Compound	System	Method	Remark	ΔBE(Ga 2p3/2) vs. the substrate peak [eV]
clean GaN(10-10) slab	surface Ga atom (bonded to 3 N, and to Cl of the adsorbate; 0.1 Å above the adsorbate-free surface's top heavy atom) beside reacted Cl2 (split into Cl (on N) and Cl (on Ga)), 1.01 nm⁻² coverage	PBEsol ΔSCF on r²SCAN+rVV10 geometries	its lab check passed, but had no case like this; other products may be lower	0.69
bare GaAs(110)	surface Ga atom (bonded to 3 As, and to Si of the adsorbate; 0.2 Å below the adsorbate-free surface's top heavy atom) beside the adsorbed product of the step Si2Cl6 → SiCl3* + SiCl3* (SiCl3 = trichlorosilyl), coverage 0.74 per nm²	PBEsol ΔSCF on r²SCAN+rVV10 geometries	its lab check passed, but had no case like this; the product may have lower forms	0.05